Computed values

Q: What does harmonic transition-state theory on RPBE//rev-vdW-DF2 give for the decomposition of surface-bound NHN to surface-bound N2 and hydrogen adatom on Mo(111)?
A: The 200 °C forward rate constant, log10(k/s⁻¹) is 8.3, the 300 °C forward rate constant, log10(k/s⁻¹) is 9.2, the 400 °C forward rate constant, log10(k/s⁻¹) is 9.8 and the 300 °C reverse rate constant per site at unit coverages, log10(k/s⁻¹) is 2.8.

Task: estimate the harmonic transition-state theory on r2SCAN+rVV10//rev-vdW-DF2 result for the reaction Al(CH3)3* → Al(CH3)2* + CH3* on Al-terminated θ-CuAl2(001) precovered with 1.6 hfac per nm² (1.83 nm² cell, hfac: hexafluoroacetylacetonate) (remark: the same calculation in rev-vdW-DF2 missed its lab check on clean surfaces' barriers; the surface itself rearranges; the barrier may be far too high, as the path may not begin at the reactant's lowest pose; the layer rearranges into a higher form than its reference, and a lower one may exist; may be too fast, as any rise to the separated fragments isn't counted).
Answer: 200 °C forward rate constant, log10(k/s⁻¹) 8.8, 300 °C forward rate constant, log10(k/s⁻¹) 9.2 and 400 °C forward rate constant, log10(k/s⁻¹) 9.5

Q: What does harmonic transition-state theory on RPBE//rev-vdW-DF2 give for the decomposition of surface-bound CH3CHCHC to surface-bound CH3CCHC and hydrogen adatom on Ni(111)?
A: The 200 °C forward rate constant, log10(k/s⁻¹) is 7.2, the 300 °C forward rate constant, log10(k/s⁻¹) is 8.3, the 400 °C forward rate constant, log10(k/s⁻¹) is 9.1 and the 300 °C reverse rate constant per site at unit coverages, log10(k/s⁻¹) is 8.9.

Task: estimate the harmonic transition-state theory on r2SCAN+rVV10//rev-vdW-DF2 result for cyclo[CH(O)CHCHCHCHCH]* → cyclo[CCHCH(O)CHCHCH]* + H* on Rh(211) (remark: the same calculation in rev-vdW-DF2 missed its lab check on barriers; the slab's lower magnetic state isn't used).
Answer: 200 °C forward rate constant, log10(k/s⁻¹) 5.0, 300 °C forward rate constant, log10(k/s⁻¹) 6.5, 400 °C forward rate constant, log10(k/s⁻¹) 7.5 and 300 °C reverse rate constant per site at unit coverages, log10(k/s⁻¹) 6.2

Q: What does harmonic transition-state theory on r2SCAN+rVV10//rev-vdW-DF2 give for the reaction CCCHO* + O* → CCCO* + OH* on Ru(10-15) (remark: the same calculation in rev-vdW-DF2 missed its lab check on barriers)?
A: The 200 °C forward rate constant per site at unit coverages, log10(k/s⁻¹) is -4.5, the 300 °C forward rate constant per site at unit coverages, log10(k/s⁻¹) is -1.4, the 400 °C forward rate constant per site at unit coverages, log10(k/s⁻¹) is 0.9 and the 300 °C reverse rate constant per site at unit coverages, log10(k/s⁻¹) is 0.4.

Task: estimate the harmonic transition-state theory on RPBE//rev-vdW-DF2 result for the surface reaction SiClN(CH3)2(a) → N(CH3)2(a) + SiCl(a) on ZrSi2(021) terminated by Si (cell with c < a < b).
Answer: 200 °C forward rate constant, log10(k/s⁻¹) 9.4, 300 °C forward rate constant, log10(k/s⁻¹) 10.1, 400 °C forward rate constant, log10(k/s⁻¹) 10.6 and 300 °C reverse rate constant per site at unit coverages, log10(k/s⁻¹) 2.7

Task: estimate the harmonic transition-state theory on rev-vdW-DF2 result for the decomposition of surface-bound CH2N to surface-bound CH2 and nitrogen adatom on W(110) (remark: this method missed its lab check on barriers).
Answer: 200 °C forward rate constant, log10(k/s⁻¹) 4.5, 300 °C forward rate constant, log10(k/s⁻¹) 6.0, 400 °C forward rate constant, log10(k/s⁻¹) 7.1 and 300 °C reverse rate constant per site at unit coverages, log10(k/s⁻¹) -2.0

Q: What does harmonic transition-state theory on RPBE//rev-vdW-DF2 give for the reaction Ru(acac)(CO)* → Ru(acac)* + CO* on Ru/Si-terminated CsCl-type RuSi(110) (acac: acetylacetonate)?
A: The 200 °C forward rate constant, log10(k/s⁻¹) is 9.2, the 300 °C forward rate constant, log10(k/s⁻¹) is 10.1, the 400 °C forward rate constant, log10(k/s⁻¹) is 10.6 and the 300 °C reverse rate constant per site at unit coverages, log10(k/s⁻¹) is 5.9.